fluorinated (-111) surface of monoclinic HfO2 with 18.3 F atoms per nm², surface Hf atom (bonded to 3 F and 4 O, and to O of the adsorbate; 2.7 Å below the adsorbate-free surface's top heavy atom) beside adsorbed atomic O, coverage 0.76 per nm²
functional: r2SCAN ΔSCF on r2SCAN+rVV10 geometries
remark: its lab check passed, but had no case like this; the surface is metastable, as it has a lower form; its calibration, in a metal, may not carry over; a bond of the surface opens; less sure for a transition metal in a compound
core-level Hf 4f7/2 binding energy (from the vacuum level of the adsorbate-free surface, calibrated to one measured line): 24.62 eV